Crystal	Case	Theory	Remark	Result
tetragonal HgCdTe2(001) [zincblende (100)]/tetragonal OsAl2(001) interface	-	r2SCAN+rVV10 with HSE06 band edges	-	valence band offset E_v(HgCdTe2) − E_v(OsAl2) -0.06 eV; conduction band offset E_c(HgCdTe2) − E_c(OsAl2) -0.66 eV
W(110) deposited on YAlO3(100) (orthorhombic perovskite structure)	-	r2SCAN+rVV10	-	separation between the metal and substrate slabs 1.85 angstrom
arsenic replacing silicon at the interface between TiN(001) and Si(001)	2D concentration of 1.35×10¹⁴ atoms per cm²	HSE06	the reference site may not be converged; an idealized interface; the same calculation in r2SCAN failed its lab check	impurity energy at the interface relative to the Si interior -1.50 eV
Cu(001) on MgCO3(10−14) (calcite structure)	-	r2SCAN+rVV10	this method failed a lab check: a work of adhesion's change between two substrates	separation work 0.51 J m⁻²; metal–substrate work of adhesion W_a (not exceeding 2σ_metal) 0.51 J m⁻²; equilibrium contact angle 138 °
Sn3Re/amorphous ZrO2 stack	-	r2SCAN	a learned potential made the glass	Φ_m of the separated electrode 4.313 eV; unrelaxed work of separation 0.431 J m⁻²
InAlAs2(001) covered by Ti2AlC	-	r2SCAN with HSE06 band edges	this method failed a lab check: a barrier's change between two contacts on one III–V crystal; this method failed a lab check: a barrier's change between two nitrides or other such compounds on Si or Ge	Φ_Bn 0.36 eV; Φ_Bp 1.00 eV
Rh(001) deposited on N-terminated Ta2N(0001) (ε-Fe2N structure)	-	r2SCAN+rVV10	this method failed its lab check	separation work 3.21 J m⁻²; metal–substrate work of adhesion W_a (not exceeding 2σ_metal) 3.21 J m⁻²; equilibrium contact angle 88 °
As substituting for Ge or Si at the interface between Si0.5Ge0.5 and the Ge(001) substrate	2D concentration of 1.55×10¹⁴ atoms per cm²	HSE06	the alloy is an ordered stand-in	impurity energy at the interface relative to the Ge interior -0.15 eV; energy to transfer the dopant from the Si0.5Ge0.5 interior to the interface 0.06 eV; site energy inside Si0.5Ge0.5 with respect to that inside Ge -0.20 eV